Computed values

| crystal | symmetry | method | elastic constant C44 [GPa] | Poisson's ratio (Hill average) | longitudinal speed of sound in a polycrystal [km/s] | transverse speed of sound in a polycrystal [km/s] | elastic Debye temperature [K] | observed |
|---|---|---|---|---|---|---|---|---|
| ZrRhCuIn | F-43m | DFT-PBEsol | 65.26 | 0.376 | 4.771 | 2.129 | 281.3 | - |
| rock-salt CdS | Fm-3m | PET-OMat-S (machine-learned potential) | 33.38 | 0.287 | 4.365 | 2.386 | 287.8 | CdS (P63mc): longitudinal speed of sound 4.5 km/s (single crystal, 300 K, piezoelectrically active mode), Debye temperature 219 K; CdS (hexagonal, P63mc): Poisson's ratio 0.38 (polycrystal, 293 K); CdS (hexagonal, point group 6mm, P63mc): transverse speed of sound 1800 m/s (single crystal, shear mode) |